Calculated properties

monoclinic Nb2NiS4Se2 (space group C2/m, monoclinic); HISS; density of states within about 0.2 eV of the Fermi level: 0.111 states/eV per atom
tetragonal CoHf5Ru4 (space group P4/mmm, tetragonal); HSE12s; density of states within about 0.2 eV of the Fermi level: 0.226 states/eV per atom
Zr8W (space group I4/mmm), +0.5% biaxial strain in the (001) plane; GGA-PBEsol; density of states within about 0.2 eV of the Fermi level: 1.516 states/eV per atom; energy relative to the unstrained cell: 0.305 meV/atom; mean in-plane stress, positive in tension: 0.527 GPa
tetragonal Ir2MgSn2 (space group P4/nmm, tetragonal); HSE (remark: doubtful); density of states within about 0.2 eV of the Fermi level: 0.238 states/eV per atom
Sc2Zn5In (space group Amm2); HLE17; density of states within about 0.2 eV of the Fermi level: 0.522 states/eV per atom
tetragonal RhRuZr4 (space group P4/mmm, tetragonal); GGA-PBEsol; density of states within about 0.2 eV of the Fermi level: 0.792 states/eV per atom
tetragonal In4ScV2 (space group I4/mmm, tetragonal), pressurized to 8 GPa; GGA-PBEsol; density of states within about 0.2 eV of the Fermi level: 0.614 states/eV per atom
tetragonal RuScZn5 (space group P4/mmm, tetragonal); MS-PBEl; density of states within about 0.2 eV of the Fermi level: 0.584 states/eV per atom
orthorhombic B2GaIn2NP4 (space group Imm2, orthorhombic); r²SCAN; density of states within about 0.2 eV of the Fermi level: 0.047 states/eV per atom
tetragonal La3N2Sn (space group I4/mmm, tetragonal); M06-SX; density of states within about 0.2 eV of the Fermi level: 0.300 states/eV per atom
cubic CrPt2Sn (space group Fm-3m, cubic); optB86b-vdW (remark: not the ground state); density of states within about 0.2 eV of the Fermi level: 0.631 states/eV per atom; mean Fermi velocity: 5.020 10⁵ m/s; spin polarisation near the Fermi level: 27.64 %; largest spin moment on one atom: 3.221 μB
UPdSn (space group P6/mmm); TASK; density of states within about 0.2 eV of the Fermi level: 0.846 states/eV per atom
VCu3 (space group P4/mmm); OFR2; density of states within about 0.2 eV of the Fermi level: 0.744 states/eV per atom; mean Fermi velocity: 3.684 10⁵ m/s
tetragonal AlIn2Se4 (space group I-4, tetragonal), -1.5% (001) biaxial strain; MGGAC; density of states within about 0.2 eV of the Fermi level: 0.350 states/eV per atom
tetragonal InNp2Pt2 (space group P4/mbm, tetragonal); r²SCAN (remark: not the ground state); density of states within about 0.2 eV of the Fermi level: 0.899 states/eV per atom; spin polarisation near the Fermi level: 45.61 %; largest spin moment on one atom: 3.652 μB
ZrVCu2Ga4 (space group P4mm), +3% uniaxial strain along [100]; SOGGA; density of states within about 0.2 eV of the Fermi level: 0.556 states/eV per atom
orthorhombic LaRhSi2 (space group Cmcm, orthorhombic), [010] axis strained uniaxially by +2%; GGA-PBEsol; density of states within about 0.2 eV of the Fermi level: 0.549 states/eV per atom; energy relative to the unstrained cell: 3.485 meV/atom; uniaxial stress, positive in tension: 2.891 GPa
6R-S2Ta, under +2.4% shear between [11-20] and [0001]; r2SCAN+D3(BJ); density of states within about 0.2 eV of the Fermi level: 0.563 states/eV per atom; energy relative to the unstrained cell: 0.546 meV/atom; shear stress: 0.388 GPa
rhombohedral AuPd2V (space group R-3m, rhombohedral); DFT-LDA; density of states within about 0.2 eV of the Fermi level: 0.922 states/eV per atom; mean Fermi velocity: 4.033 10⁵ m/s
cubic O6Sr2TaZr (space group Fm-3m, cubic); GGA-PBEsol; density of states within about 0.2 eV of the Fermi level: 0.186 states/eV per atom; shear modulus (Hill average): 82.21 GPa; Young's modulus (Hill average): 214.0 GPa; elastic constant C11: 372.4 GPa; elastic constant C12: 83.21 GPa; elastic constant C44: 55.27 GPa
tetragonal TiZn3Zr2 (space group P4/mmm, tetragonal); r²SCAN; density of states within about 0.2 eV of the Fermi level: 0.307 states/eV per atom
tetragonal Ga2MnNiZn4 (space group P4/mmm, tetragonal); DFT-LDA (remark: not the ground state); density of states within about 0.2 eV of the Fermi level: 0.590 states/eV per atom; spin polarisation near the Fermi level: -36.86 %; largest spin moment on one atom: 3.075 μB
tetragonal B2FeW2 (space group P4/mbm, tetragonal), [001] axis strained uniaxially by +1%; TPSS; density of states within about 0.2 eV of the Fermi level: 0.452 states/eV per atom; spin polarisation near the Fermi level: -35.31 %; largest spin moment on one atom: 1.608 μB; energy relative to the unstrained cell: 1.165 meV/atom; uniaxial stress, positive in tension: 3.464 GPa
trigonal Au2In2Pd (space group P-3m1, trigonal); GGA-PBEsol; density of states within about 0.2 eV of the Fermi level: 0.368 states/eV per atom
trigonal AuBiPb (space group P3m1, trigonal); OFR2; density of states within about 0.2 eV of the Fermi level: 0.462 states/eV per atom; mean Fermi velocity: 9.303 10⁵ m/s
tetragonal InNiSc2 (space group P4/mmm, tetragonal); HSE; density of states within about 0.2 eV of the Fermi level: 0.272 states/eV per atom; mean Fermi velocity: 8.828 10⁵ m/s
cubic B6Y (space group Pm-3m, cubic), +1% (110) biaxial strain; r²SCAN; density of states within about 0.2 eV of the Fermi level: 0.119 states/eV per atom; energy relative to the unstrained cell: 1.838 meV/atom; mean in-plane stress, positive in tension: 3.115 GPa
rhombohedral Ta2V3W (space group R-3m, rhombohedral), +1% (11-20) biaxial strain; r²SCAN (remark: doubtful: the average over energy may be far from the value at the Fermi level itself, and can even change the other way); density of states within about 0.2 eV of the Fermi level: 0.503 states/eV per atom
Zr5Ni4Al (space group P4/m), +0.8% uniaxial strain along [110]; r²SCAN; density of states within about 0.2 eV of the Fermi level: 0.615 states/eV per atom; energy relative to the unstrained cell: 0.416 meV/atom; uniaxial stress, positive in tension: 1.105 GPa
NiAuIn (space group Imma), +1.6% uniaxial strain along [010], other dimensions held; MS-B86bl; density of states within about 0.2 eV of the Fermi level: 0.448 states/eV per atom
Cd4SnSTe2Se2 (space group C2/m); AM05; density of states within about 0.2 eV of the Fermi level: 0.142 states/eV per atom
YZn2Ga6 (space group P6/mmm); TM; density of states within about 0.2 eV of the Fermi level: 0.439 states/eV per atom